Within r²SCAN+rVV10, C22H24N4NiO8 in P-1 is found to have a second-order elastic constant C45 of -5.4 GPa, a second-order elastic constant C46 of -4.0 GPa and a second-order elastic constant C56 of 0.3 GPa. triclinic C16H15NO in P1 was studied in r²SCAN+rVV10, where its second-order elastic constant C44 equals 5.4 GPa, its second-order elastic constant C55 equals 7.2 GPa, its second-order elastic constant C66 equals 3.4 GPa, its second-order elastic constant C14 equals -1.2 GPa, its second-order elastic constant C15 equals 0.3 GPa and its second-order elastic constant C16 equals -0.5 GPa.